DFT results

PBE0-D3(BJ)//ωB97X-D3(BJ) gives the gas-phase proton-transfer reaction SnCl4 + HI → SnCl3I + HCl a heat of reaction ΔH at 298 K of -26.1 kJ/mol.